According to ωB97X-D3(BJ), the gas-phase abstraction pathway from CuCl + CH$_{3}$ to Cu + CH$_{3}$Cl has a d(C–Cl) of the new bond in the second product of 1.77 Å, a Mayer bond index for the C-Cl bond formed in the second product of 0.97 and a Hirshfeld partial charge q(C) in the second product of -0.08 e.

According to rev-vdW-DF2, the reaction MoF$_{6}$* + B* → MoF$_{5}$* + BF* on the Mo(111) surface (remark: this method missed its lab check; the path may rise further; only an estimate, as no saddle converged) has an activation energy relative to the separately adsorbed reactants of 0.39 eV.